Calculated properties

hydrogenated amorphous silicon carbonitride (a-SiCN:H, 39 at.% H, Si36N22C28H54 cell), reaction Si-C + HF → Si-F + H-C of one molecule with one Si-C bond, at the bond giving the lowest saddle point located by PBE0-D3(BJ) on r²SCAN+rVV10 geometries (remark: barely checked against measurements; the glass is a bond-switching model; probably about 0.2 eV too low, to judge by coupled cluster on molecules) -> transition-state energy above the molecule's lowest state beside the bond 0.64 eV
melt-quenched amorphous InGaZnO4 (quench rate 270 K/ps), O atom (bonded to 1 In, 1 Ga and 2 Zn; 3.09 Å from the defect) at interstitial H (charge -1; as H on metal; nearest metals Ga at 1.6 Å, Zn at 2.3 Å, Zn at 2.5 Å, In at 3.1 Å and Ga at 3.1 Å) by r2SCAN (remark: not checked against measurements; a learned potential made the glass; usually not the lowest form at this charge; without the cell's charged background, about 0.2 eV higher per unit of positive charge; with the core hole its sign may differ) -> O 1s XPS binding energy shift (initial-state approximation) referenced to the mean of all O sites in the defect-free film 0.00 eV, initial-state O 1s core-level shift (CLS) from the same atom's binding energy in the pristine structure -0.05 eV
bare Cu(111) versus amorphous SiO2 with 4.1 OH per nm², initial uptake of HfCl4 after the inhibitor 3-hexyne (100 Pa; a layer with a one-molecule gap in each cell wherever it stays), precursor at 10 Pa by transition-state theory on rev-vdW-DF2//r²SCAN+rVV10 (no better than guessing on published processes) (remark: this method missed its lab check on sticking probabilities; first steps on ideal surfaces, not a film's selectivity; one patch of a glass that a learned potential made; the limits are for a further step that takes 1 s or no time; the slab has a lower form; this approach missed its lab check on selectivity) -> lower bound on the base-10 logarithm of the uptake rate on Cu(111) relative to SiO2 at 150 °C -8.7, lower bound on the base-10 logarithm of the uptake rate on Cu(111) relative to SiO2 at 350 °C -10.1, upper limit of log10 of the uptake rate on Cu(111) over that on SiO2 at 150 °C 0.1, upper limit of log10 of the uptake rate on Cu(111) over that on SiO2 at 350 °C 0.9
amorphous Al2O3 with 7.2 OH per nm², Mo(CO)6 adsorbed on a full inhibitor layer of 1,2,4-triazole (bound by triazole + OH* → C2H2N3* + H2O; 2.7 per nm²), less one molecule per cell,, 1.11 nm² cell by transition-state theory on r²SCAN+rVV10 (remark: not checked against measurements; one patch of a glass that a learned potential made; the slab has a lower form; with estimated vibrations) -> Arrhenius activation energy Ea,des for desorption of the intact molecule, T = 250 °C 0.54 eV, log10 of the pre-exponential for desorption of the adsorbed molecule without reaction, in s⁻¹, at 250 °C 16.4, common logarithm of k_des in s⁻¹ for the molecularly adsorbed species leaving intact at 150 °C 9.9, common logarithm of k_des in s⁻¹ for the molecularly adsorbed species leaving intact at 250 °C 11.2, common logarithm of k_des in s⁻¹ for the molecularly adsorbed species leaving intact at 350 °C 12.0
amorphous SiO2 with 4.1 OH per nm², reaction O-H* + HfCl4 → O-HfCl3* + HCl, 1.45 nm² cell by ωB97M-V//r²SCAN+rVV10 (remark: r2SCAN+rVV10 missed its lab check on barriers; one patch of a glass that a learned potential made; the slab has a lower form) -> activation energy Ea referenced to the adsorbed state 0.72 eV, ΔETS (vs. separated reactants) -0.72 eV
wurtzite ZnO(0001) capacitor with short-circuited Ir(111) electrodes, tFE = 8 cation layers, Ir (FCC) strained to match the FE, single domain, abrupt metal/FE interfaces by LDA on r²SCAN+rVV10 geometries (remark: not checked against measurements; carriers spilled into the film in r2SCAN+rVV10, so barriers and fields reflect a pinned band edge, not the interface) -> out-of-plane electric field Ez inside the film (negative if antiparallel to P) 4.4 MV/cm
the reaction Al(N(CH3)2)2(Cp)* → Al(N(CH3)2)(Cp)* + N(CH3)2* on Al-terminated RuAl(100) by r²SCAN+rVV10//rev-vdW-DF2 (remark: the same calculation in rev-vdW-DF2 missed its lab check) -> ETS − EIS, with the adsorbed reactant as initial state 0.96 eV, energy of the activated complex relative to the reactant in the gas phase -2.19 eV
O-site N dopant in amorphous InGaZnO (In/Ga/Zn = 1/4/1), on a threefold-coordinated O site with Ga neighbors at 1.88, 1.89 and 2.00 Å in the pristine host by HISS (remark: a learned potential made the glass; not checked against measurements, and a related check on crystals missed; a single hole may be bound too weakly; one site in one model; may include the glass's own relaxation; includes a lasting rearrangement of the glass) -> charge-state transition level (1+/0) under the CBM 1.84 eV, charge-state transition level (1+/0) referenced to the VBM 2.16 eV